Calculated properties

Compound & Space group & System & Functional & Electronic DOS in a window of about ±0.4 eV centered on the Fermi energy [states/eV per atom] \\
\hline
Zr$_{2}$TiIn & P4/mmm & - & HSE06 & 0.795 \\
Zr$_{3}$SSe$_{3}$Te$_{2}$ & P3m1 & P-for-Te substitution (site 1 of 2), 1/8 substitution & r2SCAN+D3(BJ) & 0.184 \\
La2ScPt4Al3 & P-4m2 & neutral Sc-on-Pt antisite (site 1 of 3), 30-atom cell & HSE06 & 0.562 \\
Ti2Ir2In & P4/mbm & neutral Ti vacancy, 30-atom cell & optB88-vdW & 0.719 \\